Calculated properties

rSCAN run on Sc2CuPd (Fm-3m) finished: ΔEf = -0.61 eV atom⁻¹
PET-OMat-S+D3(BJ) (machine-learned potential) run on BiRhZr (F-43m) finished: ΔEf = -0.70 eV atom⁻¹
r2SCAN run on AlInNSb (P3m1) finished: ΔEf = -0.09 eV atom⁻¹
LDA run on Pb4SnGe5 (R3m) finished: ΔEf = 0.18 eV atom⁻¹
OFR2 run on A15 IrNb3 finished: ΔEf = -0.45 eV atom⁻¹
RPA@r2SCAN run on TiRu2NiAl2 (Cmmm) finished: ΔEf = -0.72 eV atom⁻¹
HSE06 run on AlInSe2 (C2/c) finished: ΔEf = -0.79 eV atom⁻¹
HSE06 run on Mg5CaAs4 (P-3m1) (remark: doubtful: it includes the strain energy of another functional's geometry) finished: ΔEf = -0.90 eV atom⁻¹
LDA run on InCl2Br (C2/m) finished: ΔEf = -1.30 eV atom⁻¹
LDA run on HfTaCSb (P63mc) finished: ΔEf = -0.65 eV atom⁻¹
MACE-MPA-0 (machine-learned potential) run on Pt2YbSi2 (I4/mmm) finished: ΔEf = -0.97 eV atom⁻¹
SCAN run on Ag4HF3 (Pm-3m) (remark: doubtful: it includes the strain energy of another functional's geometry) finished: ΔEf = -0.67 eV atom⁻¹
r2SCAN run on AsSeI (P2_1/m) (remark: doubtful: it includes the strain energy of another functional's geometry) finished: ΔEf = -0.26 eV atom⁻¹
HSE06 run on GaB3PAs3 (Cm) finished: ΔEf = -0.11 eV atom⁻¹
r2SCAN run on SrIr2O6 (P-31m) (remark: doubtful) finished: ΔEf = -1.39 eV atom⁻¹
r2SCAN run on CrRbTeS (Cm) finished: ΔEf = -0.95 eV atom⁻¹
SCAN run on CuPtSc (I4mm) (remark: doubtful: it includes the strain energy of another functional's geometry) finished: ΔEf = -0.88 eV atom⁻¹
PBEsol run on SnCGe2 (P-4m2) finished: ΔEf = 0.68 eV atom⁻¹
r2SCAN run on SnKAs (R3m) finished: ΔEf = -0.49 eV atom⁻¹
SCAN+rVV10 run on Sn2CdPbSb4 (I-4) finished: ΔEf = 0.12 eV atom⁻¹
SCAN+rVV10 run on ZnBaOSe (P6_3mc) finished: ΔEf = -1.98 eV atom⁻¹
LDA+SOC run on Fr4SeS5 (Cm) (remark: doubtful: it includes the strain energy of another functional's geometry) finished: ΔEf = -0.86 eV atom⁻¹
PBEsol run on AlHf4N2Te (P-6m2) finished: ΔEf = -1.10 eV atom⁻¹
r2SCAN run on Cd3ZnSe4 (R3m) finished: ΔEf = -0.76 eV atom⁻¹